{"formula": "m-hafnia", "case": "Sn(Hf)–C(O), charge +1, spin 1/2, on the O site with 3 Hf at a mean 2.08 Å, about C1 symmetry, nucleus: Hf with 7 O at 2.04 to 2.25 Å, 3.07 Å from the atom with the most spin", "xc": "hybrid DFT (HSE06)", "remark": "this charge is never the stable one", "net unpaired spin inside the atomic Voronoi polyhedron [electrons]": 0.007, "s contribution to the site's PAW-sphere spin magnetisation [electrons]": 0.001, "p-orbital spin population in the atom's PAW sphere [electrons]": 0.001, "integrated d spin density inside the atomic PAW sphere [electrons]": 0.006}
{"formula": "4H-silicon carbide", "sg": "#186", "case": "O(i)–Sc(Si), 4H polytype, charge +1, spin 1, on the quasi-cubic site of Si, about C1 symmetry, nucleus: Si with 4 C at 1.83 to 1.88 Å, 1.83 Å from the atom with the most spin, mean of 2 alike", "xc": "DD-PBE0 on HSE06 geometries", "remark": "the ground state is unsure", "net unpaired spin inside the atomic Voronoi polyhedron [electrons]": 0.007}